First-principles data

Compound	Space group	Case	Theory	Remark	Result
VSi2 (vanadium disilicide)	P6_222	point defect Va_V	RPBE + transition-state theory with r2SCAN vibrations	the same calculation in r2SCAN missed its lab check on diffusion in compounds; a lower path may exist; uses lower magnetic states in which it wasn't relaxed	log₁₀(Dd / cm² s⁻¹) of the defect itself at 300 °C, perpendicular to the c axis -39.9
RhSi	Pnma	Rh-Si divacancy	PBEsol + transition-state theory with r2SCAN vibrations	the same calculation in r2SCAN missed its lab check on diffusion in compounds; a lower path may exist	log10 of the defect diffusion coefficient along the a axis in cm²/s at 300 °C -13.8